Formula; Symmetry; System; Method; Remark; Result
NbVO5; P2_1/m, No. 11; -; HSE; -; shortest distance between two atoms 1.555 Å
Ir3Co5; I4/mmm, No. 139; Co-site Cu (next to 8 Co and 4 Ir), 1/20 substitution; r²SCAN; -; "lattice constant a 5.269 Å; lattice constant c 7.224 Å; mean distance from the doped site to its 12 nearest neighbours 2.636 Å; change in volume per atom 0.195 %"
LaSc5Zn4; P4/mmm, No. 123; (1 1 0) facet, slab thickness = 4.7 Å; HSE; -; work function 3.37 eV
MgGaAs; C2; -; MACE-MPA-0 (machine-learned potential); doubtful; energy of formation -0.33 eV per atom